Simulation summary

crystal	symmetry	system	theory	result
Co3Ni	No. 166	biaxially strained by -1.5% in the (0001) plane	AM05	magnetization M 1.32 μB/atom
C8H6O4S2W	No. 2	under 2 GPa pressure	optB86b-vdW	mh* (harmonic average over directions) 3.368 m0